Computed values

RbAcMo2O8 (P4/nnc)
functional: DFT (r2SCAN)
mean atoms-in-molecules (AIM) charge on Rb: 0.90 e
mean atoms-in-molecules (AIM) charge on Ac: 2.43 e
mean atoms-in-molecules (AIM) charge on Mo: 2.72 e
mean atoms-in-molecules (AIM) charge on O: -1.10 e

Zr2CaBaO6 (P4/mmm)
functional: DFT (r2SCAN)
mean atoms-in-molecules (AIM) charge on Ba: 1.57 e
mean atoms-in-molecules (AIM) charge on Ca: 1.67 e
mean atoms-in-molecules (AIM) charge on Zr: 2.65 e
mean atoms-in-molecules (AIM) charge on O: -1.42 e

CuNiCo (P4/nmm)
functional: DFT (r2SCAN)
mean atoms-in-molecules (AIM) charge on Co: 0.08 e
mean atoms-in-molecules (AIM) charge on Ni: -0.10 e
mean atoms-in-molecules (AIM) charge on Cu: 0.01 e

LuBr2Cl (C2/m)
functional: r2SCAN+rVV10
mean atoms-in-molecules (AIM) charge on Lu: 2.07 e
mean atoms-in-molecules (AIM) charge on Br: -0.68 e
mean atoms-in-molecules (AIM) charge on Cl: -0.72 e

IrRh2MgO6 (R3)
functional: DFT (r2SCAN)
mean atoms-in-molecules (AIM) charge on Mg: 1.76 e
mean atoms-in-molecules (AIM) charge on Rh: 1.37 e
mean atoms-in-molecules (AIM) charge on Ir: 1.75 e
mean atoms-in-molecules (AIM) charge on O: -1.04 e

YMgRh2 (P4/mmm)
functional: DFT (r2SCAN)
mean atoms-in-molecules (AIM) charge on Y: 1.57 e
mean atoms-in-molecules (AIM) charge on Mg: 1.57 e
mean atoms-in-molecules (AIM) charge on Rh: -1.57 e

Cu2SiSe3 (Cmc21)
functional: DFT (r2SCAN)
mean atoms-in-molecules (AIM) charge on Cu: 0.43 e
mean atoms-in-molecules (AIM) charge on Si: 2.00 e
mean atoms-in-molecules (AIM) charge on Se: -0.95 e

InAg4La5 (P4/mmm)
functional: DFT (r2SCAN)
mean atoms-in-molecules (AIM) charge on La: 1.29 e
mean atoms-in-molecules (AIM) charge on Ag: -1.30 e
mean atoms-in-molecules (AIM) charge on In: -1.24 e

V2Nb4Si3C3 (C2/c)
functional: DFT (r2SCAN)
mean atoms-in-molecules (AIM) charge on Nb: 1.37 e
mean atoms-in-molecules (AIM) charge on V: 1.23 e
mean atoms-in-molecules (AIM) charge on Si: -0.86 e
mean atoms-in-molecules (AIM) charge on C: -1.80 e

Ir3Co3Ti2 (Pmmm)
functional: DFT (r2SCAN)
mean atoms-in-molecules (AIM) charge on Ti: 1.54 e
mean atoms-in-molecules (AIM) charge on Co: 0.00 e
mean atoms-in-molecules (AIM) charge on Ir: -1.03 e

PtZr4N2 (Cmcm)
functional: DFT (r2SCAN)
mean atoms-in-molecules (AIM) charge on Zr: 1.60 e
mean atoms-in-molecules (AIM) charge on Pt: -2.46 e
mean atoms-in-molecules (AIM) charge on N: -1.97 e

LaYZn2As2O2 (P4mm)
functional: DFT (r2SCAN)
mean atoms-in-molecules (AIM) charge on La: 2.01 e
mean atoms-in-molecules (AIM) charge on Y: 2.16 e
mean atoms-in-molecules (AIM) charge on Zn: 0.52 e
mean atoms-in-molecules (AIM) charge on As: -1.21 e
mean atoms-in-molecules (AIM) charge on O: -1.39 e

Bi4Pd15La (P4/mmm)
functional: DFT (r2SCAN)
mean atoms-in-molecules (AIM) charge on La: 1.47 e
mean atoms-in-molecules (AIM) charge on Pd: -0.27 e
mean atoms-in-molecules (AIM) charge on Bi: 0.65 e

Nb2TaSe4 (C2/m)
functional: DFT (r2SCAN)
mean atoms-in-molecules (AIM) charge on Ta: 1.54 e
mean atoms-in-molecules (AIM) charge on Nb: 1.18 e
mean atoms-in-molecules (AIM) charge on Se: -0.98 e

Pt4Ge2Bi3 (C2/m)
functional: DFT (r2SCAN)
mean atoms-in-molecules (AIM) charge on Pt: -0.77 e
mean atoms-in-molecules (AIM) charge on Ge: 0.59 e
mean atoms-in-molecules (AIM) charge on Bi: 0.63 e

PdRhFe4 (F-43m)
functional: DFT (r2SCAN)
mean atoms-in-molecules (AIM) charge on Fe: 0.23 e
mean atoms-in-molecules (AIM) charge on Rh: -0.47 e
mean atoms-in-molecules (AIM) charge on Pd: -0.46 e

C16H12F3NO4 (P-1)
functional: r2SCAN+rVV10
mean atoms-in-molecules (AIM) charge on C: 0.39 e
mean atoms-in-molecules (AIM) charge on H: 0.18 e
mean atoms-in-molecules (AIM) charge on O: -1.25 e
mean atoms-in-molecules (AIM) charge on N: -1.38 e
mean atoms-in-molecules (AIM) charge on F: -0.68 e

Zn6Rh (Fm-3m)
functional: DFT (r2SCAN)
mean atoms-in-molecules (AIM) charge on Rh: -0.77 e
mean atoms-in-molecules (AIM) charge on Zn: 0.13 e

Pt14MnTa (P4/mmm)
functional: DFT (r2SCAN)
mean atoms-in-molecules (AIM) charge on Ta: 1.89 e
mean atoms-in-molecules (AIM) charge on Mn: 1.14 e
mean atoms-in-molecules (AIM) charge on Pt: -0.22 e

Zn4Pd4Sr3 (Immm)
functional: DFT (r2SCAN)
mean atoms-in-molecules (AIM) charge on Sr: 1.39 e
mean atoms-in-molecules (AIM) charge on Pd: -1.04 e
mean atoms-in-molecules (AIM) charge on Zn: -0.01 e

MgGaF5 (P212121)
functional: DFT (r2SCAN)
mean atoms-in-molecules (AIM) charge on Mg: 1.80 e
mean atoms-in-molecules (AIM) charge on Ga: 2.22 e
mean atoms-in-molecules (AIM) charge on F: -0.80 e

Pt3Co2 (I4/mmm)
functional: DFT (r2SCAN)
mean atoms-in-molecules (AIM) charge on Co: 0.62 e
mean atoms-in-molecules (AIM) charge on Pt: -0.41 e

ZnCoMnF6 (P-31c)
functional: r2SCAN+U
mean atoms-in-molecules (AIM) charge on Zn: 1.52 e
mean atoms-in-molecules (AIM) charge on Co: 1.54 e
mean atoms-in-molecules (AIM) charge on Mn: 1.68 e
mean atoms-in-molecules (AIM) charge on F: -0.79 e

YRuSb (Pnma)
functional: DFT (r2SCAN)
mean atoms-in-molecules (AIM) charge on Y: 1.64 e
mean atoms-in-molecules (AIM) charge on Ru: -1.01 e
mean atoms-in-molecules (AIM) charge on Sb: -0.63 e

Li2NiP2 (P4/mbm)
functional: DFT (r2SCAN)
mean atoms-in-molecules (AIM) charge on Li: 0.87 e
mean atoms-in-molecules (AIM) charge on Ni: -0.05 e
mean atoms-in-molecules (AIM) charge on P: -0.85 e

CdGdFrTe3 (Cmcm)
functional: r2SCAN+rVV10
mean atoms-in-molecules (AIM) charge on Fr: 0.79 e
mean atoms-in-molecules (AIM) charge on Gd: 1.77 e
mean atoms-in-molecules (AIM) charge on Cd: 0.48 e
mean atoms-in-molecules (AIM) charge on Te: -1.01 e

PaCr2TlO8 (C2/m)
functional: DFT (r2SCAN)
mean atoms-in-molecules (AIM) charge on Tl: 0.87 e
mean atoms-in-molecules (AIM) charge on Cr: 2.12 e
mean atoms-in-molecules (AIM) charge on Pa: 3.05 e
mean atoms-in-molecules (AIM) charge on O: -1.02 e

Rb2CuI3 (C2/c)
functional: r2SCAN+rVV10
mean atoms-in-molecules (AIM) charge on Rb: 0.83 e
mean atoms-in-molecules (AIM) charge on Cu: 0.32 e
mean atoms-in-molecules (AIM) charge on I: -0.66 e

PdCo2Y3 (P4/mmm)
functional: DFT (r2SCAN)
mean atoms-in-molecules (AIM) charge on Y: 1.49 e
mean atoms-in-molecules (AIM) charge on Co: -1.46 e
mean atoms-in-molecules (AIM) charge on Pd: -1.56 e

K2IrCl5·H2O (Pnma)
functional: DFT (r2SCAN)
mean atoms-in-molecules (AIM) charge on K: 0.88 e
mean atoms-in-molecules (AIM) charge on Ir: 1.12 e
mean atoms-in-molecules (AIM) charge on O: -1.16 e
mean atoms-in-molecules (AIM) charge on H: 0.62 e
mean atoms-in-molecules (AIM) charge on Cl: -0.59 e

LiCrV(PO4)2(OH)2 (P1)
functional: r2SCAN+U
mean atoms-in-molecules (AIM) charge on Li: 0.91 e
mean atoms-in-molecules (AIM) charge on Cr: 1.98 e
mean atoms-in-molecules (AIM) charge on V: 2.32 e
mean atoms-in-molecules (AIM) charge on H: 0.62 e
mean atoms-in-molecules (AIM) charge on P: 3.90 e
mean atoms-in-molecules (AIM) charge on O: -1.42 e

C19H30I2N5Rh (P1)
functional: r2SCAN+rVV10
mean atoms-in-molecules (AIM) charge on N: -1.34 e
mean atoms-in-molecules (AIM) charge on H: 0.04 e
mean atoms-in-molecules (AIM) charge on Rh: 0.73 e
mean atoms-in-molecules (AIM) charge on C: 0.30 e
mean atoms-in-molecules (AIM) charge on I: -0.54 e